At the r²SCAN+rVV10 level, 1T-SiTe₂ (-3% [112̄0] uniaxial strain) shows a DOS near E_F (about ±0.2 eV) of 0.376 states/eV per atom and a Fermi velocity averaged over the Fermi surface of 5.604 10⁵ m/s.